compound  case  method  remark  result
α-cristobalite SiO2(101) with 4.9 single silanols per nm²  band of the C-H stretch of CH3 bonded to N (the higher in wavenumber of 2 such; 4 modes per cell) at the reacting site after the step O-SiMe3* + Sn(NMe2)4 → O-Sn(NMe2)3* + SiMe3(NMe2) (earlier: SiMe3(NMe2) binds at O-H and loses NMe2 as HNMe2), 1.6 nm² cell  r2SCAN+rVV10  not checked against measurements; the product may have lower forms  IIR per cell (E ⊥ surface) 15 km/mol
(2×1)-reconstructed Si(100) surface with each dimer capped by one NH2 and one H and all NH2 on the same side of the row  band of the Si-N stretch of NH2 bonded to Si (3 modes per cell) at the reacting site before the step N-H* + SiMe3(NMe2) → N-SiMe3* + HNMe2, 1.2 nm² cell  PBEsol  not checked against measurements; rough, from few k-points  IR band intensity per simulation cell (sum over both field directions parallel to the surface) 94 km/mol